Calculated properties

compound  space group  system  functional  remark  result
Al2Au2SeTe3  P3m1  -  r2SCAN+rVV10  doubtful: it relaxed to a cell whose proportions differ from the given one's by over 8%  DOS within ~0.2 eV of EF 0.348 states/eV per atom
CN3RuW3  P-6m2  -  SCAN  -  DOS within ~0.2 eV of EF 0.493 states/eV per atom
ZnPt2In  Pmm2  -0.5% biaxial strain in the (010) plane  HSE06  -  DOS within ~0.2 eV of EF 0.221 states/eV per atom; mean Fermi velocity ⟨vF⟩ 12.98 10⁵ m/s; strain-induced change in total energy 0.738 meV/atom; mean biaxial stress (tension positive) -1.434 GPa
α-Sn  Fd-3m  at 0.5 GPa  PBEsol  -  DOS within ~0.2 eV of EF 0.063 states/eV per atom
Ag4Sc  I4/m  -  PBEsol  -  DOS within ~0.2 eV of EF 0.339 states/eV per atom; directionally averaged bare plasma frequency 4.357 eV; in-plane Drude plasma frequency 4.307 eV; Drude plasma frequency for light polarized along c 4.456 eV; direction-averaged ρλ 16.20 10⁻¹⁶ Ω m²; ab-plane ρ × λ 16.55 10⁻¹⁶ Ω m²
AgBaGe  P4/nmm  -  PBEsol+D3(BJ)  -  DOS within ~0.2 eV of EF 0.745 states/eV per atom
B2CLuNi2  I4/mmm  +1.5% [001] uniaxial strain  SCAN  -  DOS within ~0.2 eV of EF 0.485 states/eV per atom; strain-induced change in total energy 2.413 meV/atom; uniaxial stress (tension positive) 4.920 GPa
CoMn8  I4/mmm  on the lattice of CoNi8  PBEsol  -  DOS within ~0.2 eV of EF 1.554 states/eV per atom; degree of spin polarisation around EF 2.09 %; maximum local spin moment 0.359 Bohr magnetons
MoP  P-6m2  +3% biaxial strain in the (11-20) plane, other dimensions held  HSE03  -  DOS within ~0.2 eV of EF 0.335 states/eV per atom; mean Fermi velocity ⟨vF⟩ 7.008 10⁵ m/s; strain-induced change in total energy 47.05 meV/atom; mean biaxial stress (tension positive) 16.61 GPa
SbTe5  P2/m  +1% (001) biaxial strain  HSE06  doubtful: the k-mesh, or the interpolation on it, may be too coarse  DOS within ~0.2 eV of EF 0.362 states/eV per atom
Ta2W3CN4  P-6m2  on the lattice of Ta2Nb3CN4  r²SCAN  -  DOS within ~0.2 eV of EF 0.372 states/eV per atom
V3IrPt2  C2/m  -  OFR2  -  DOS within ~0.2 eV of EF 0.723 states/eV per atom
CuPd2Pt  P4/mmm  -  WC  -  DOS within ~0.2 eV of EF 0.951 states/eV per atom; mean Fermi velocity ⟨vF⟩ 3.914 10⁵ m/s
HfMo2Ti2  R-3m  constrained to the Ti2TaMo2 lattice  HSE06  -  DOS within ~0.2 eV of EF 0.714 states/eV per atom
Hf3InMn2  Cmmm  constrained to the Hf3Ti2In lattice  HISS  -  DOS within ~0.2 eV of EF 0.503 states/eV per atom; degree of spin polarisation around EF -11.30 %; maximum local spin moment 4.444 Bohr magnetons
Rh2In3  P-3m1  at 8 GPa  HSE06  -  DOS within ~0.2 eV of EF 0.495 states/eV per atom